α-cristobalite SiO₂(101) slab with 4.9 single Si–OH groups per square nanometer of surface, reaction O-Sn(NMe2)2(OH)* + H2O → O-Sn(NMe2)(OH)2* + HNMe2 (co-reactant's ligand exchange; following O-H* + Sn(NMe2)4 → O-Sn(NMe2)3* + HNMe2 and then O-Sn(NMe2)3* + H2O → O-Sn(NMe2)2(OH)* + HNMe2; the grafted Sn is bonded to one O of the surface), periodic cell with a 1.63 nm² cross section by transition-state theory on rev-vdW-DF2//r2SCAN+rVV10 (remark: r2SCAN+rVV10 missed its lab check on barriers; the products lie above the transition state) => log10 of the rate constant of crossing the barrier in s⁻¹ (from the adsorbed state, 400 °C) 9.7